Calculations on a neutral Al monovacancy (site 2 of 3) in trigonal In₃Al₃P₅As (space group P3m1) (calculated in a cell of 36 atoms) with PBEsol (remark: doubtful: the moment doesn't fit the electron count, so bands are partly filled on this k-mesh) yield a net spin magnetisation per cell of 1.382 Bohr magnetons and a maximum spin magnetic moment on a single atom of 0.179 Bohr magnetons.
With PBE, we obtain for hexagonal GaSe (space group P6₃/mmc) a cell parameter a of 3.827 Å, a lattice parameter c of 6.756 Å, a density of 5.764 g cm⁻³, a mean nearest-neighbour (NN) spacing of 2.781 Å and a separation of the closest pair of atoms of 2.781 Å. Experiment gives GaSe (hexagonal (lamellar)) a density of 5.01 g/cm³.
Calculations on a neutral native F interstitial in trigonal K₂PtF₆ (space group P-3) (calculated in a cell of 27 atoms) with PBEsol yield a largest displacement magnitude among host-lattice atoms of 0.767 Å.
With PBEsol, we obtain for trigonal TaMoN₂ (space group P-3m1) (remark: doubtful: it includes the strain energy of another functional's geometry) a ΔE_f of -0.9 eV atom⁻¹.
With PBE, we obtain for the orthorhombic CoPtGeSi (100) surface (space group Pmn2₁) (t_film = 7.0 Å) a theoretical electronic band gap of 0.0 eV.
Calculations on GaAlO3 (space group R32) with r2SCAN yield a cell parameter a of 4.876 Å and a lattice parameter c of 13.21 Å.
With LDA, we obtain for a neutral Ni vacancy in δ-Al3Ni2 (space group P-3m1) (30-atom cell) a density of states within about 0.4 eV of the Fermi energy of 0.294 states/eV per atom.
Calculations on orthorhombic K₄MnZnTe₄ (space group I222) with PET-OMat-S (machine-learned potential) yield a ΔE_f of -0.8 eV atom⁻¹.
Calculations on the rhombohedral RbGdSe₂ (11-20) surface (space group R-3m) (t_film = 4.2 Å) with PBEsol yield a surface formation energy of 0.5 J m-2.
With LDA, we obtain for monoclinic CoGe (space group C2/m) an atomic volume of 12 Å³/atom.
With r2SCAN, we obtain for the orthorhombic Ta₂WSi₆ (001) surface (space group C222) (t_film = 13.1 Å) a WF of 4.0 eV.
Calculations on the (11-20) surface of Sn2GeSi (space group R3m) (4.3 Å film, hydrogen-capped) with optB86b-vdW yield a valence band maximum below the vacuum level of 5.1 eV.